Computed values

Crystal & Space group & Case & Theory & Remark & Result \\
\hline
gas-phase protolysis Mo(N(CH3)2)4 + CH3CH(CH3)OH → Mo(CH3CH(CH3)O)(N(CH3)2)3 + HN(CH3)2 & - & - & transition-state theory with Eckart tunneling on PBE0-D3(BJ)//ωB97X-D3(BJ) & the same calculation in ωB97M-V missed its lab check on rates & base-10 logarithm of the limiting high-pressure rate constant k∞ in cm³ molecule⁻¹ s⁻¹ at 100 °C -17.9; base-10 logarithm of the limiting high-pressure rate constant k∞ in cm³ molecule⁻¹ s⁻¹ at 200 °C -17.5; base-10 logarithm of the limiting high-pressure rate constant k∞ in cm³ molecule⁻¹ s⁻¹ at 300 °C -17.2; base-10 logarithm of the limiting high-pressure rate constant k∞ in cm³ molecule⁻¹ s⁻¹ at 400 °C -16.9 \\
indium gallium oxide (amorphous, 2 In per 1 Ga) & - & O atom (bonded to 3 Ga; 2.49 Å from the defect) at an O vacancy holding one H (charge +1; as H on metal; the missing O was bonded to 2 In and 1 Ga; nearest metals Ga at 1.9 Å, In at 2.1 Å, In at 2.4 Å, Ga at 3.0 Å and In at 3.1 Å) & r2SCAN meta-GGA & such values missed their lab check; a learned potential made the glass & ¹⁷O quadrupole coupling constant (C_Q) 5.59 MHz; quadrupole asymmetry parameter η 0.48 \\
wurtzite GaN & P63mc & As on N's site next to P on N's site, charge +1, spin 1/2, about C1 symmetry, nucleus: Ga with 3 N at 1.92 to 1.93 Å and 1 As at 2.29 Å, 2.29 Å from the atom with the most spin, the higher in isotropic coupling's size of 2 such & r²SCAN on HSE06 geometries & - & ⁶⁹Ga quadrupole coupling constant 12.3 MHz; Voronoi spin population of the atom 0.001 electrons \\
the gas-phase protolysis Sn(CH3)F3 + HF → SnF4 + CH4 & - & - & CCSD(T)//ωB97X-D3(BJ) & the same calculation in ωB97M-V missed its lab check on activation energies; its basis overbinds saddles with such heavy atoms, so the barrier is probably too low & H(TS) − H(separated reactants) at 298 K on the singlet (S = 0) surface 125.1 kJ mol⁻¹ \\